Simulation summary

At the derived from perturbation theory for the dielectric response (r2SCAN) level, AuPO4 [#72] shows an in-plane birefringence of 0.114.